DFT results

Calculations on O_i near the SiO$_2$/Si$_{0.75}$Ge$_{0.25}$(110) interface, Si$_{0.75}$Ge$_{0.25}$ strained to Si (1.8 Å into Si$_{0.75}$Ge$_{0.25}$ from interface 1, Si coordination 2 (charge 0) and 2 (charge -2)) with TASK (remark: one site in one model; shallow levels aren't counted) yield an equilibrium defect charge state across the full band gap of Si$_{0.75}$Ge$_{0.25}$ of 0.00 e.